With DFT-r2SCAN, we obtain for YZrFe4 [F-43m] a degree of cancellation of the positive thermal expansivity contribution by negative-γ phonon modes at T = 300 K (r2SCAN meta-GGA) of 0.00 % and a mean linear thermal expansion coefficient at 300 K within the full quasi-harmonic approximation (r2SCAN) of 9.7 ppm/K.

With r2SCANh, we obtain for NdGaO3 [Pnma] (remark: 4f levels left out) a calculated electronic band gap of 5.58 eV. Experimentally, NdGaO3 (Pnma) has a band gap of 3.8 eV (single crystal).

With DFT-r2SCAN, we obtain for Mn3Al2Ge [Cmmm] a K0 of 104 GPa.

Calculations on Cu2ZnSiTe2S2 [P1] (temperature: 300) with Boltzmann equation in r2SCAN+rVV10 yield a Tr(κL)/3 at 300 K from DFT (r2SCAN) and the Boltzmann transport equation of 6.11 W/(m K), a smallest principal value of the lattice thermal conductivity tensor at 300 K from r²SCAN with van der Waals interactions of 5.67 W/(m K), a r2SCAN+rVV10 anisotropy ratio (max/min) of the lattice thermal conductivity at 300 K of 1.15, an average frequency-normalised phonon broadening at 300 K from r2SCAN including dispersion interactions of 2.1 % and a fraction of the phonon thermal conductivity carried by interband tunneling at 300 K (r2SCAN BTE) of 1.17 %.

Calculations on RhSbSe [P213] with r2SCAN+D4 yield a ρ_calc of 8.46 g/cm3 and an energy relative to competing phases of -133 meV/atom. Experimentally, it has a density of 8.56 g/cm³ (pyrite type, 298 K, ordered, X-ray density).

Calculations on PaIn [P4/mmm] with DFT (LDA) yield a ρ_calc of 12.63 g/cm3, an energy relative to competing phases of 65 meV/atom and a D(EF) of 1.85 per eV per atom.

Calculations on Tl2TiO3 [Pnma] with DFT-HSE06 yield a calculated electronic band gap of 2.82 eV.

Calculations on Ca2CdSeS2 [Cmcm] with r2SCAN+rVV10 yield a volume per atom of 27.4 Å³/atom.

With G₀W₀@r2SCAN, before the exciton, we obtain for Li2TeO4 [P21/c] a calculated QP gap Eg (G₀W₀, no e–h interaction) of 5.30 eV.

Calculations on HfZrN [Cmmm] with DFT-r2SCAN yield a calculated electronic band gap of 0.00 eV.

Calculations on LaRhGa2 [Cmmm] with DFT-PBEsol yield a ρ_calc of 7.81 g/cm3, an energy relative to competing phases of 37 meV/atom and a D(EF) of 0.76 per eV per atom.

With r2SCANh, we obtain for Cu2MgSnSe4 [I-4] a calculated electronic band gap of 0.94 eV.

Calculations on PaVO5(100) surface [C2/c] with r2SCAN+rVV10 yield a surface energy γ of 0.90 J/m2.

With DFT-r2SCAN, we obtain for ordered Hf0.5Zr0.5N [R-3m] a ρph(300 K) along the best-conducting direction (r2SCAN) of 17.71 uOhm cm.

Calculations on BaTa2O3(PO4)2 [R-3c] with Boltzmann equation in r2SCAN yield a fraction of the phonon thermal conductivity carried by interband tunneling at 300 K (r2SCAN BTE) of 21.39 %, a ratio of the largest to the smallest principal lattice thermal conductivity at 300 K calculated with r2SCAN of 1.59, a smallest principal value of the lattice thermal conductivity tensor at 300 K calculated with the r²SCAN functional of 1.29 W/(m K), a mode-averaged phonon linewidth normalized by frequency at 300 K with the r2SCAN meta-GGA of 3.1 % and a Tr(κL)/3 at 300 K from DFT (r2SCAN) and the Boltzmann transport equation of 1.80 W/(m K).

With r2SCAN, for the best-conducting or the mean polarisation, we obtain for Fe4Zn5 [I4/mmm] a lowest plasmon excitation energy (polarization-averaged or polarized along the best-conducting direction) of 14.27 eV.

Calculations on MnFe5(011) surface [Amm2] with DFT-r2SCAN yield a surface energy γ of 2.00 J/m2.

With DFT-r2SCAN, we obtain for Ni2InO4 [Fd-3m] a ΔR between polarizations at 633 nm of 0 points, a mean interband contribution to Im ε between 800 and 2500 nm of 4.3, a volume-normalized absorption cross-section of a small spherical particle in water, averaged over λ = 700–1350 nm of 13.6 μm² per μm³ and a volume-normalized absorption cross-section of a small spherical particle in water, averaged over λ = 400–700 nm of 9.4 μm² per μm³.

With r2SCAN+rVV10, we obtain for Rh4GaGe3 [R3] a magnetization M of 0.00 μB/atom.

Calculations on Sc3MgAg4 [P4/mmm] with Meep, on r2SCAN yield a contrast for dense lines and spaces on the mask of 93.7 % and a best focus (BF) difference between two pitches on the photomask of 8.8 nm.

With DFT-HSE06, we obtain for SrAl2Se4 [Cccm] a calculated Eg^dir of 4.15 eV.

With r2SCAN+U+rVV10, we obtain for orthorhombic CuGeO3 a ρ_calc of 5.26 g/cm3 and an energy relative to competing phases of 43 meV/atom. In experiments on CuGeO3 (Pmma), the density is 5.11 g/cm³.

Calculations on Zr3Sn4Sb2 [C222] with DFT-r2SCAN yield a magnetization M of 0.00 μB/atom.

Calculations on cinnabar (HgS) with r2SCAN+rVV10 yield a ρ_calc of 8.11 g/cm3, an energy relative to competing phases of -158 meV/atom and a cohesive energy of 2.15 eV per atom. Experiment gives it a density of 8.09 g/cm³ (red, 298 K). Experiment gives HgS (phase not stated) a cohesive energy of 398.3 kJ/mol (enthalpy of atomisation at 298.15 K).